DFT results

| Formula | System | Method | Remark | Net Ir growth per cycle (300 °C) [atoms/nm²] |
|---|---|---|---|---|
| thermal (plasma-free) ALD of Ir on Ir(111), Ir(acac)(CO)2 + H2O2 chemistry | doses: 10 Pa for 2 s then 100 Pa for 10 s, with 5 s purges, acac: acetylacetonate | a mean-field microkinetic model on optB88-vdW//rev-vdW-DF2 (worse than guessing on published processes) | this model missed its lab check; the model has no sink for the precursor's carbon, so any that stays limits growth; self-limited growth | 3.7 |